{"compound": "Gd₂SiWO₈", "space_group": "I-4, No. 82", "method": "PBEsol", "ΔH_f [eV per atom]": -3.04}
{"compound": "Zr₃GeO₈", "space_group": "Cmmm, No. 65", "method": "PBE", "ΔH_f [eV per atom]": -2.91}